Computed values

| compound | space group | case | method | remark | result |
|---|---|---|---|---|---|
| Sb3Ga3Se6Te2S | - | two-dimensional crystal | DFT (PBEsol) | doubtful: the gap is so narrow that the bands may be inverted | me* 0.29 m₀ |
| monoclinic Al4Ni3 | C2/m, No. 12 | (110) slab, 3.6 Å thin film | DFT (PBE) | - | work function φ 4.42 eV |